Calculated properties

With PET-MAD-S 1.6 (machine-learned potential), we obtain for LaAl6 (space group Pm-3m) a lowest optical phonon frequency at Γ (imaginary shown as negative) of -98.54 cm⁻¹.
With DFT-PBE, we obtain for orthorhombic WNb (space group Cmmm) (at 9 GPa) a lowest optical phonon frequency at Γ (imaginary shown as negative) of 168.1 cm⁻¹.
With PBE+D3(BJ), we obtain for HfZrSe4 (space group C2/m) (+0.5% biaxial strain in the (100) plane) a lowest optical phonon frequency at Γ (imaginary shown as negative) of 58.12 cm⁻¹.
With PET-MAD-S 1.6+D3(BJ) (machine-learned potential), we obtain for rhombohedral Hg$_{2}$Cd$_{3}$S$_{3}$Se$_{2}$ (space group R3m) a lowest optical phonon frequency at Γ (imaginary shown as negative) of 16.50 cm⁻¹.
With DFT (LDA), we obtain for tetragonal titanium dioxide (TiO$_{2}$) (space group P4$_{2}$/mnm) (on the lattice of SnO2) a lowest optical phonon frequency at Γ (imaginary shown as negative) of -313.1 cm⁻¹.
Calculations on monoclinic PbCdSSe (space group Cm) with PET-OMat-S (machine-learned potential) yield a lowest optical phonon frequency at Γ (imaginary shown as negative) of 17.78 cm⁻¹.
Calculations on tetragonal ZrHfN$_{2}$ (space group P4/mmm) (-0.8% biaxial strain in the (001) plane) with DFT-PBEsol yield a lowest optical phonon frequency at Γ (imaginary shown as negative) of 179.6 cm⁻¹.
With DFT-PBEsol, we obtain for wurtzite indium nitride (space group P6$_{3}$mc) (at 4.5 GPa) a lowest optical phonon frequency at Γ (imaginary shown as negative) of 81.23 cm⁻¹.
Calculations on rhombohedral NbFe$_{3}$Li$_{2}$O$_{8}$ (space group R-3m) with MACE-MPA-0 (machine-learned potential) (remark: not the ground state) yield a lowest optical phonon frequency at Γ (imaginary shown as negative) of 52.67 cm⁻¹.
With DFT-PBE, we obtain for tetragonal Al$_{3}$Ag (space group P4/mmm) (on the lattice of CuAl3) a lowest optical phonon frequency at Γ (imaginary shown as negative) of 98.80 cm⁻¹.
With SevenNet-0 (machine-learned potential), we obtain for tetragonal Nb$_{2}$CaSe$_{6}$ (space group P4$_{2}$/mnm) a lowest optical phonon frequency at Γ (imaginary shown as negative) of -55.69 cm⁻¹.
With DFT-PBEsol, we obtain for trigonal zinc silicon nitride (ZnSiN$_{2}$) (space group P3m1) (+1% uniaxial strain along [0001]) a lowest optical phonon frequency at Γ (imaginary shown as negative) of 163.1 cm⁻¹.
Calculations on In2SbAlAs4 (space group P3m1) with PET-OMat-S (machine-learned potential) yield a lowest optical phonon frequency at Γ (imaginary shown as negative) of 31.59 cm⁻¹.
With PBE+D3(BJ), we obtain for zinc-blende indium phosphide (space group F-43m) (+3% biaxial strain in the (001) plane, other dimensions held) a lowest optical phonon frequency at Γ (imaginary shown as negative) of 271.8 cm⁻¹.
With PET-OMat-S (machine-learned potential), we obtain for tetragonal SnMgS$_{2}$ (space group P4/mmm) a lowest optical phonon frequency at Γ (imaginary shown as negative) of 54.38 cm⁻¹.
Calculations on LaLuO3 (space group P3m1) with SevenNet-l3i5+D3(BJ) (machine-learned potential) yield a lowest optical phonon frequency at Γ (imaginary shown as negative) of 93.35 cm⁻¹.
With DFT-PBE, we obtain for monoclinic AgAsO$_{3}$ (space group C2/c) (+5.4% shear strain between [100] and [010]) a lowest optical phonon frequency at Γ (imaginary shown as negative) of 32.03 cm⁻¹.
With DFT-r2SCAN, we obtain for tetragonal In$_{4}$P$_{2}$AsSb (space group P-4m2) a lowest optical phonon frequency at Γ (imaginary shown as negative) of 42.37 cm⁻¹.
Calculations on monoclinic NiP2 (space group C2/c) (+1.6% biaxial strain in the (100) plane) with DFT-r2SCAN yield a lowest optical phonon frequency at Γ (imaginary shown as negative) of 124.0 cm⁻¹.
Calculations on trigonal In$_{2}$CS (space group P3m1) with PET-OMat-S (machine-learned potential) yield a lowest optical phonon frequency at Γ (imaginary shown as negative) of 68.86 cm⁻¹.
Calculations on hexagonal PdCo (space group P-6m2) (+0.75% uniaxial strain along [0001]) with MACE-MPA-0 (machine-learned potential) yield a lowest optical phonon frequency at Γ (imaginary shown as negative) of 121.7 cm⁻¹.
Calculations on wurtzite aluminum arsenide with revPBE+D3(BJ) yield a lowest optical phonon frequency at Γ (imaginary shown as negative) of 67.14 cm⁻¹.
Calculations on ZrOS (space group P213) with PET-MAD-S 1.6 (machine-learned potential) yield a lowest optical phonon frequency at Γ (imaginary shown as negative) of 140.6 cm⁻¹.
With DFT-PBE, we obtain for rhombohedral zinc germanium nitride (ZnGeN$_{2}$) (space group R3m) a lowest optical phonon frequency at Γ (imaginary shown as negative) of 113.3 cm⁻¹.